{"compound": "amorphous Si₃N₄ film surface with NH₂ and NH site densities of 4.3 and 4.3 nm⁻², respectively", "system": "reaction Ru(dmbd)(CO)3 → RuC9H10O3(NH2)* (in which the surface's Si-N bond parts, with what it took from the surface in brackets; Ru(dmbd)(CO)3 = tricarbonyl(2,3-dimethylbutadiene)ruthenium) at a full inhibitor layer of acetic acid (bound by AcOH + NH2* → C2H3O2* + NH3; 4.3 per nm²), 1.16 nm² cell, gas at 10 Pa", "method": "transition-state theory on optB88-vdW//r²SCAN+rVV10", "remark": "not checked against measurements; its edge-sharing tetrahedra may be unusually reactive; one patch of a glass that a learned potential made; the slab has a lower form; with estimated vibrations", "activation energy for reaction out of the adsorbed state from the Arrhenius equation at 250 °C [eV]": 1.72, "log10 of the rate constant from the adsorbed state in s⁻¹ at 250 °C": -5.5, "log10 kr (reverse reaction, kr in s⁻¹) at 250 °C": -1.7, "log10 of the probability of reaction per gas-surface collision at 250 °C": -16.2}
{"compound": "methylated amorphous SiO2 (a model of SiOCH), with 2.8 Si-CH3 and 1.4 OH per nm²", "system": "reaction C-H* + RuO4 → C-(RuO4·H)* at a full inhibitor layer of methanesulfonic acid (bound by MeSO3H + OH* → CH3SO3* + H2O; 0.7 per nm²), 1.45 nm² cell, gas at 10 Pa", "method": "transition-state theory on r²SCAN+rVV10", "remark": "not checked against measurements; one patch of a glass that a learned potential made; the slab may have a lower form; with estimated vibrations", "activation energy for reaction out of the adsorbed state from the Arrhenius equation at 250 °C [eV]": 1.17, "log10 of the first-order pre-exponential factor for reaction of the adsorbed species in s⁻¹ at 250 °C": 11.7, "log10 of the rate constant from the adsorbed state in s⁻¹ at 250 °C": 0.4, "log10 kr (reverse reaction, kr in s⁻¹) at 250 °C": -0.2, "log10 of the site-normalised forward rate (s⁻¹) at 250 °C, reverse step neglected": -7.2}
{"compound": "clean (110) surface of tungsten", "system": "reaction Mo(CO)6 → Mo(CO)5* + CO* at a full inhibitor layer of ethanol (bound by EtOH → C2H5O* + ½ H2; 6.7 per nm²), less one molecule per cell,, 1.48 nm² cell, gas at 10 Pa", "method": "transition-state theory on rev-vdW-DF2//r²SCAN+rVV10", "remark": "not checked against measurements; from a constrained structure, not a true saddle; the inhibitors move aside, over an unknown barrier; the reference layer relaxed to a lower form; the top may be a constrained point on the way into the layer; with estimated vibrations", "activation energy for reaction out of the adsorbed state from the Arrhenius equation at 250 °C [eV]": 2.19, "log10 of the rate constant from the adsorbed state in s⁻¹ at 250 °C": -10.7, "log10 of the probability of reaction per gas-surface collision at 250 °C": -25.8}
{"compound": "clean (111) surface of copper", "system": "reaction [C6H13S]* + HfCl4 → Cl* + [C6H13S]HfCl3 at a full inhibitor layer of hexanethiol (bound by HexSH → C6H13S* + ½ H2; 6.1 per nm²), less one molecule per cell,, 1.48 nm² cell, gas at 10 Pa", "method": "transition-state theory on rev-vdW-DF2//r²SCAN+rVV10", "remark": "not checked against measurements; from a constrained structure, not a true saddle; the products lie above the transition state; the top may be a constrained point on the way into the layer; with estimated vibrations", "activation energy for reaction out of the adsorbed state from the Arrhenius equation at 250 °C [eV]": 1.31, "log10 of the rate constant from the adsorbed state in s⁻¹ at 250 °C": -0.6, "log10 of the probability of reaction per gas-surface collision at 250 °C": -14.0}
{"compound": "amorphous Al2O3 with 7.2 OH per nm²", "system": "reaction Mo(CO)6 → Mo(CO)5* + CO at a full inhibitor layer of 2,2,6,6-tetramethyl-3,5-heptanedione (enol) (bound by Hthd + OH* → C11H19O2* + H2O; 1.8 per nm²), less one molecule per cell,, 1.11 nm² cell, gas at 10 Pa", "method": "transition-state theory on HSE06-D3(BJ)//r²SCAN+rVV10", "remark": "not checked against measurements; one patch of a glass that a learned potential made; the slab has a lower form; with estimated vibrations", "activation energy for reaction out of the adsorbed state from the Arrhenius equation at 250 °C [eV]": 1.21, "log10 of the rate constant from the adsorbed state in s⁻¹ at 250 °C": 0.1, "log10 kr (reverse reaction, kr in s⁻¹) at 250 °C": 5.6, "log10 of the probability of reaction per gas-surface collision at 250 °C": -9.9}
{"compound": "amorphous HfO₂ with 6.7 OH/nm²", "system": "reaction O-H* + Hf(NMe2)4 → O-Hf(NMe2)3* + HNMe2 (Hf(NMe2)4 = tetrakis(dimethylamido)hafnium) at a full inhibitor layer of pyrrole (bound by pyrrole + OH* → C4H4N* + H2O; 3.3 per nm²), 1.19 nm² cell, gas at 10 Pa", "method": "transition-state theory on optB88-vdW//r²SCAN+rVV10", "remark": "not checked against measurements; an unconfirmed saddle; one patch of a glass that a learned potential made; with estimated vibrations", "activation energy for reaction out of the adsorbed state from the Arrhenius equation at 250 °C [eV]": 0.95, "log10 of the rate constant from the adsorbed state in s⁻¹ at 250 °C": -1.5, "log10 kr (reverse reaction, kr in s⁻¹) at 250 °C": 12.0, "log10 of the probability of reaction per gas-surface collision at 250 °C": -9.6}